Simulation summary

| Compound | Case | Method | Remark | Result |
|---|---|---|---|---|
| amorphous HfO$_{2}$ surface with an OH density of 6.7 nm⁻² | HfCl4 adsorbed on a full inhibitor layer of p-toluidine (bound by toluidine + OH* → C7H8N* + H2O; 4.2 per nm²), less one molecule per cell,, 1.19 nm² supercell | optB88-vdW//r2SCAN+rVV10 | not checked against measurements; includes a rearrangement of the surface; it binds more strongly between the inhibitors; one patch of a glass that a learned potential made | molecular adsorption energy (negative if bound) -0.72 eV |
| W(110) surface covered by half a monolayer of oxygen on triply coordinated sites in a (2×1) pattern | reaction MoCl5 → MoCl4* + Cl* at a full inhibitor layer of (dimethylamino)trimethylsilane (bound by SiMe3(NMe2) → SiC3H9* + C2H6N*; 1.2 per nm²), cell footprint 1.70 nm², gas pressure set to 10 Pa | transition-state theory on rev-vdW-DF2//r2SCAN+rVV10 | not checked against measurements; its electronic state is in doubt; with estimated vibrations | log10 of the reverse rate constant in s⁻¹ (400 °C) 3.7 |
| bare Ru(0001) | reaction Ru(EtCp)2 → C14H17Ru* + H* (by C-H scission; Ru(EtCp)2 = bis(ethylcyclopentadienyl)ruthenium) at a full inhibitor layer of (dimethylamino)dimethyl(octyl)silane (bound by SiMe2(nOct)(NMe2) → SiC12H28N* + ½ H2; 1.9 per nm²), less one molecule per cell,, 1.57 nm² cell, gas at 10 Pa | transition-state theory on optB88-vdW//r2SCAN+rVV10 | not checked against measurements; assumes that the H is carried off; the reference layer relaxed to a lower form; with estimated vibrations | log10 of the net rate per site in s⁻¹, ignoring competing reactions (150 °C) 1.8; log10 of the net rate per site in s⁻¹, ignoring competing reactions (250 °C) 2.1; log10 of the net rate per site in s⁻¹, ignoring competing reactions (350 °C) 1.6 |
| disordered RuO2 layer on Ru(0001), with 3.8 OH per nm² (a model of ruthenium's native oxide) | reaction hexyne → C6H10* (in which the surface's O-H bond parts; hexyne = 3-hexyne), 1.57 nm² cell | r2SCAN+rVV10 | not checked against measurements; one patch of a glass that a learned potential made | reaction energy (from the separated reactants to the adsorbed products) -3.33 eV |